Simulation summary

- BaMn3FeF11 (space group P63): r2SCAN meta-GGA computed band-gap energy 0.51 eV
- Mg₃MoN₄ (space group P2/c, monoclinic): DD-RSH-CAM with spin-orbit coupling computed band-gap energy 2.04 eV
- IrO₅Ru₂ (space group Pm, monoclinic): r2SCAN meta-GGA computed band-gap energy 0.00 eV
- DyMn₃Si (space group P4/nmm, tetragonal): r2SCAN meta-GGA (remark: 4f levels left out) computed band-gap energy 0.00 eV
- CaCl₂ (calcium chloride) (space group Fm3̄m, cubic): HSE06 hybrid DFT computed band-gap energy 6.29 eV; vs measured: CaCl2 (Pnnm): band gap = 10.5 eV (single crystal, XPS and quantum yield)
- AlAu₂Sc (space group P6₃/mmc, hexagonal): r2SCAN meta-GGA computed band-gap energy 0.00 eV; vs measured: AlAu2Sc (CsCl type): band gap = 0 eV (a metal, no gap)
- HfMoO₄ (space group I4₁/a, tetragonal): r2SCAN+U computed band-gap energy 2.99 eV
- YReN3 (space group Pnma): r2SCAN meta-GGA computed band-gap energy 0.00 eV